Calculated properties

Q: What does rev-vdW-DF2 give for the surface reaction CH3NH_ads → CH2NH_ads + H_ads on single-crystal Ru(0001)?
A: The length of the breaking C-H bond in the transition state is 1.53 Å, the ν_imag of the transition state (magnitude, slab frozen) is 887 cm^-1, the net adsorbate charge at the transition state from Bader analysis is -0.40 e and the ZPE difference between transition state and initial state is -0.15 eV.